Computed values

methyl-terminated amorphous SiO2 with residual OH (2.8 Si-CH3 and 1.4 OH per nm²), a model of SiOCH, pentakis(dimethylamido)tantalum adsorbed on a full inhibitor layer of (dimethylamino)trimethylsilane (bound by SiMe3(NMe2) + H* → SiC3H9* + C2H7N; 0.7 per nm²), 1.45 nm² slab cell, gas phase at 10 Pa by transition-state theory on optB88-vdW//r²SCAN+rVV10 (remark: not checked against measurements; one patch of a glass that a learned potential made; the slab may have a lower form; with estimated vibrations) → log10 θ_eq of the intact molecule at 250 °C, neglecting reactions -5.9
Ru (0001), bare, bis(ethylcyclopentadienyl)ruthenium adsorbed on a full inhibitor layer of 3-hexyne (bound by hexyne → C6H9* + ½ H2; 3.2 per nm²), 1.57 nm² slab cell, gas phase at 10 Pa by transition-state theory on optB88-vdW//r²SCAN+rVV10 (remark: not checked against measurements; with estimated vibrations) → log10 θ_eq of the intact molecule at 250 °C, neglecting reactions -6.3
amorphous Si3N4 with 4.3 NH2 and 4.3 NH per nm², methylsilane adsorbed, 1.16 nm² cell, gas at 10 Pa by transition-state theory on optB88-vdW//r²SCAN+rVV10 (remark: not checked against measurements; one patch of a glass that a learned potential made; the slab has a lower form) → log10 θ_eq of the intact molecule at 250 °C, neglecting reactions -7.7
W (110), bare, 3-hexyne adsorbed, 1.13 nm² slab cell, gas phase at 10 Pa by transition-state theory on rev-vdW-DF2//r²SCAN+rVV10 (remark: this method missed its lab check on desorption) → log10 θ_eq of the intact molecule at 250 °C, neglecting reactions 0.0